Computed values

| Formula | Space group | Theory | C_abs/V of a small sphere in water (400–700 nm) [μm²/μm³] | C_abs/V of a small sphere in water (700–1350 nm) [μm²/μm³] |
|---|---|---|---|---|
| EuMg₂Si₂ | I4/mmm | r2SCAN | 13 | 7.5 |
| V₂Co₃Si | P6₃/mmc | r2SCAN | 9.2 | 4.1 |
| Pt3CuAu2 | P-3m1 | r2SCAN | 18 | 3.8 |
| Ag₂NiO₂ | C2/m | r2SCAN | 19 | 11 |
| La₂Mg₂In₃ | Cmcm | r2SCAN | 18 | 4.2 |
| NbTe3 | P21/m | r2SCAN+rVV10 | 8.9 | 5.9 |
| HoIrSi | Pnma | r2SCAN | 12 | 5.5 |
| LaPt₄Sn₂ | I4/mcm | r2SCAN | 13 | 6.1 |
| Sr₂Pt₃Ga₄Ge | P4̄m2 | r2SCAN | 24 | 4.2 |
| La₆ZnAl₅ | Cmmm | r2SCAN | 13 | 3.2 |
| Sc₆FeBi₂ | P6̄2m | r2SCAN | 15 | 6.1 |
| KZn13 | Fm-3c | r2SCAN | 8.4 | 2.2 |
| ScTiAl₆ | P6̄m2 | r2SCAN | 10 | 4.7 |
| Hf₅SnGe₂ | I4/mcm | r2SCAN | 14 | 7.0 |
| CeGa | Cmcm | r2SCAN | 20 | 5.1 |
| ordered Hf₀.₅Zr₀.₅PdAuIn | P4̄m2 | r2SCAN | 16 | 6.5 |